[r²SCAN+rVV10] Al9O12(NO2)F2 [P1]: elastic shear modulus = 53 GPa, modulus of elasticity = 132 GPa